1. Mg3PtO2(BO3)2 (space group C2/m), at 600 kelvin: r²SCAN a-axis phonon thermal conductivity κph 4.9 W m⁻¹ K⁻¹, κL along b 18 W m⁻¹ K⁻¹, lattice thermal conductivity along the c axis 9.3 W m⁻¹ K⁻¹
2. BaSnS3 (space group Pnma), at 600 kelvin: r2SCAN+rVV10 a-axis phonon thermal conductivity κph 1.1 W m⁻¹ K⁻¹, κL along b 1.9 W m⁻¹ K⁻¹, lattice thermal conductivity along the c axis 1.2 W m⁻¹ K⁻¹
3. YTa7O19 (yttrium heptatantalate) (space group P-6c2), at 300 kelvin: r²SCAN κ_lat 2.1 W m⁻¹ K⁻¹, κL (isotopically pure) 2.2 W m⁻¹ K⁻¹, phonon thermal conductivity κph in grains of size 100 nm 1.7 W m⁻¹ K⁻¹, lattice thermal diffusivity (D_lat) 0.86 mm²/s, CV 2.51 MJ/(m³ K), anharmonic phonon linewidth as a percentage of phonon frequency (weighted by heat capacity) 4.5
4. zircon-type scandium phosphate (space group I41/amd), at 300 kelvin: r²SCAN κ_lat 17 W m⁻¹ K⁻¹, κL (isotopically pure) 17 W m⁻¹ K⁻¹, phonon thermal conductivity κph in grains of size 100 nm 12 W m⁻¹ K⁻¹, lattice thermal diffusivity (D_lat) 6.7 mm²/s, CV 2.55 MJ/(m³ K), anharmonic phonon linewidth as a percentage of phonon frequency (weighted by heat capacity) 1.1
5. rock salt strontium telluride (space group Fm-3m), at 600 kelvin: r2SCAN+rVV10 κ_lat 4.9 W m⁻¹ K⁻¹, κL (isotopically pure) 4.9 W m⁻¹ K⁻¹, phonon thermal conductivity κph in grains of size 100 nm 3.8 W m⁻¹ K⁻¹, lattice thermal diffusivity (D_lat) 4.4 mm²/s, CV 1.11 MJ/(m³ K), anharmonic phonon linewidth as a percentage of phonon frequency (weighted by heat capacity) 2.2
6. Ba2SrY2Cu2PtO10 (space group C2/m), at 600 K: r²SCAN κ_lat 2.1 W m⁻¹ K⁻¹, κL (isotopically pure) 2.1 W m⁻¹ K⁻¹, phonon thermal conductivity κph in grains of size 100 nm 1.8 W m⁻¹ K⁻¹, lattice thermal diffusivity (D_lat) 0.75 mm²/s, CV 2.80 MJ/(m³ K), anharmonic phonon linewidth as a percentage of phonon frequency (weighted by heat capacity) 4.6
7. CaNi3(P2O7)2 (space group P21/c), at 600 kelvin: r2SCAN+U a-axis phonon thermal conductivity κph 2.0 W m⁻¹ K⁻¹, κL along b 1.9 W m⁻¹ K⁻¹, lattice thermal conductivity along the c axis 2.0 W m⁻¹ K⁻¹
8. In6TeO12 (space group R-3), at 600 kelvin: r²SCAN a-axis phonon thermal conductivity κph 2.2 W m⁻¹ K⁻¹, κL along b 2.2 W m⁻¹ K⁻¹, lattice thermal conductivity along the c axis 3.0 W m⁻¹ K⁻¹
9. AgPtTeO6 (space group C2/c), at 300 K: r²SCAN a-axis phonon thermal conductivity κph 13 W m⁻¹ K⁻¹, κL along b 12 W m⁻¹ K⁻¹, lattice thermal conductivity along the c axis 3.5 W m⁻¹ K⁻¹
10. Na4BiIn3S8 (space group R-3m), at 300 kelvin: r²SCAN a-axis phonon thermal conductivity κph 1.9 W m⁻¹ K⁻¹, κL along b 1.9 W m⁻¹ K⁻¹, lattice thermal conductivity along the c axis 1.1 W m⁻¹ K⁻¹
11. Sr2EuCu2GaO7 (space group Ima2), at 300 K: r²SCAN a-axis phonon thermal conductivity κph 2.5 W m⁻¹ K⁻¹, κL along b 3.6 W m⁻¹ K⁻¹, lattice thermal conductivity along the c axis 4.2 W m⁻¹ K⁻¹
12. CuSb3(PO4)6 (space group R3), at 300 kelvin: r²SCAN κ_lat 1.8 W m⁻¹ K⁻¹, κL (isotopically pure) 1.8 W m⁻¹ K⁻¹, phonon thermal conductivity κph in grains of size 100 nm 1.6 W m⁻¹ K⁻¹, lattice thermal diffusivity (D_lat) 0.88 mm²/s, CV 2.07 MJ/(m³ K), anharmonic phonon linewidth as a percentage of phonon frequency (weighted by heat capacity) 2.3
13. BaGa2O4 (barium gallate) (space group Cc), at 600 kelvin: r²SCAN a-axis phonon thermal conductivity κph 1.4 W m⁻¹ K⁻¹, κL along b 1.1 W m⁻¹ K⁻¹, lattice thermal conductivity along the c axis 1.7 W m⁻¹ K⁻¹
14. SrMg2BiSb (space group P3m1), at 600 kelvin: r2SCAN+rVV10 κ_lat 2.3 W m⁻¹ K⁻¹, κL (isotopically pure) 2.3 W m⁻¹ K⁻¹, phonon thermal conductivity κph in grains of size 100 nm 1.8 W m⁻¹ K⁻¹, lattice thermal diffusivity (D_lat) 1.7 mm²/s, CV 1.33 MJ/(m³ K), anharmonic phonon linewidth as a percentage of phonon frequency (weighted by heat capacity) 2.2
15. In3PS3 (space group Pmn21), at 300 kelvin: r2SCAN+rVV10 a-axis phonon thermal conductivity κph 6.0 W m⁻¹ K⁻¹, κL along b 1.6 W m⁻¹ K⁻¹, lattice thermal conductivity along the c axis 2.5 W m⁻¹ K⁻¹
16. Sr2Ag(PO4)2 (space group C2/m), at 600 kelvin: r²SCAN a-axis phonon thermal conductivity κph 1.4 W m⁻¹ K⁻¹, κL along b 1.4 W m⁻¹ K⁻¹, lattice thermal conductivity along the c axis 1.1 W m⁻¹ K⁻¹